Calculated properties

r2SCAN meta-GGA gives the 99Ru Mössbauer spectrum of Ba7Ru4O15Cl2 (R-3m) a mean isomer shift against Ru metal of -0.12 mm/s.

r2SCAN meta-GGA gives the 99Ru Mössbauer spectrum of MoRu5Ga4 (P4/mmm) a mean isomer shift against Ru metal of -0.46 mm/s.

r2SCAN meta-GGA gives the 99Ru Mössbauer spectrum of Sc3V3Ru10B4 (Amm2) a mean isomer shift against Ru metal of -0.09 mm/s.

r2SCAN meta-GGA predicts that the 99Ru Mössbauer spectrum of Sr4CuRu3O12 (I4/mmm) has a mean isomer shift against Ru metal of -0.13 mm/s.

r2SCAN meta-GGA gives the 99Ru Mössbauer spectrum of V4Ru5Ga (P4/mmm) a mean isomer shift against Ru metal of -0.05 mm/s.

r2SCAN meta-GGA gives the 99Ru Mössbauer spectrum of HfRu5Al4 (P4/mmm) a mean isomer shift against Ru metal of -0.35 mm/s.

r2SCAN meta-GGA predicts that the 99Ru Mössbauer spectrum of Zr2Ru3Sb2 (R3m) has a mean isomer shift against Ru metal of -0.54 mm/s.

r2SCAN meta-GGA predicts that the 99Ru Mössbauer spectrum of Ta5Ru6Cu (Immm) has a mean isomer shift against Ru metal of -0.10 mm/s.

r2SCAN meta-GGA predicts that the 99Ru Mössbauer spectrum of Y2TaRu5Si2 (P4/mbm) has a mean isomer shift against Ru metal of -0.27 mm/s.

r2SCAN meta-GGA predicts that the 99Ru Mössbauer spectrum of CuRu2O6 (C2) has a mean isomer shift against Ru metal of -0.05 mm/s.

r2SCAN meta-GGA predicts that the 99Ru Mössbauer spectrum of Sc6Ru5Pt (Immm) has a mean isomer shift against Ru metal of -0.14 mm/s.

r2SCAN meta-GGA predicts that the 99Ru Mössbauer spectrum of TiTa6Ru5 (Cmmm) has a mean isomer shift against Ru metal of 0.00 mm/s.